Computed values

Compound & System & Theory & Remark & Core-level Zn 2p3/2 binding-energy shift (relative to the substrate's own line) [eV] \\
\hline
hydroxylated wurtzite ZnO(0001) surface with 5.6 OH per nm² in bridge sites & surface Zn atom (bonded to 3 O, and to O of the adsorbate; 1.2 Å below the adsorbate-free surface's top heavy atom) beside reacted iPrOH (split into C3H7O (on Zn) and H (on O)), coverage 0.92 per nm² & HSE06 ΔSCF on r2SCAN+rVV10 geometries & the slab has an unscreened polarization field; the slab's own field lowers the top's lines by roughly 0.2 eV against the substrate's; other products may be lower & 0.18 \\